First-principles data

* NbSnS2Se2, sheet: DFT-PBEsol density of states within about 0.2 eV of the Fermi energy 0.471 states/eV per atom